Task: estimate the GGA-PBEsol result for a Mn_{Hf} center in monoclinic HfO2 (net charge: -2, number of unpaired electrons: 5).
Answer: on-site force constant of Mn along the softest direction 6.3 eV/Å², on-site force constant of Mn along the intermediate principal axis 8.3 eV/Å² and on-site IFC of Mn (stiffest axis) 9.3 eV/Å²